DFT results

ordered In0.4Ga0.6P (space group Imm2) (ε_biax = -1.6% in the (100) plane) was studied in DD-RSH-CAM, where its computed direct gap Eg,dir equals 2.038 eV. In the lab, In0.4Ga0.6P (alloy, F-43m) shows an optical gap of 1.85 eV (approximate, 3.5-4 nm film made by ion implantation on GaP(111), optical absorption). La2PbHfO6 (space group R3) (using the La2PbTiO6 cell parameters) was studied in LDA, where its computed direct gap Eg,dir equals 3.161 eV. Within PET-MAD-S 1.6 (machine-learned potential), Nb6Cr2Sn (space group Imm2) (ε_biax = +3% in the (001) plane) is found to have a volume per atom of 17.5 Å³/atom. Within r²SCAN, antiperovskite Cu4N is found to have a formation energy from the elements of 0.26 eV/atom. Within LDA+SOC, ordered LaP0.5As0.5 (space group P4/mmm) is found to have a near-Fermi-level density of states (DOS, window half-width ≈ 0.2 eV) of 0.104 states/eV per atom. Within HSE06, AuSbTe (space group C2/c) is found to have a computed direct gap Eg,dir of 0.930 eV. Within HSE06, Ca2Cu3Zn (space group R-3m) is found to have a near-Fermi-level density of states (DOS, window half-width ≈ 0.2 eV) of 0.350 states/eV per atom. Within HSE12s, RuCoCuAl (space group P4mm) (remark: doubtful: the run may have ended in a false, metastable or unconverged electronic or spin state) is found to have a near-Fermi-level density of states (DOS, window half-width ≈ 0.2 eV) of 0.290 states/eV per atom, a spin polarization near the Fermi level of -30.51 % and a largest local magnetic moment (spin contribution) of 1.869 μB. Within GGA-PBEsol, ordered Ta0.25Nb0.75Ni2 (space group P3m1) (ε_biax = +0.5% in the (10-10) plane) is found to have a volume per atom of 12.5 Å³/atom. Within rVV10, Au4InSn2Sb (space group I4/mmm) is found to have a formation energy from the elements of -0.15 eV/atom. Within GGA-PBEsol, HfTa4C3N (space group Cm) is found to have a volume per atom of 12.1 Å³/atom. TiTa2Mo (space group F-43m) was studied in EAM (force field) (remark: without LO-TO splitting), where its ω_max(Γ) equals 238 cm⁻¹.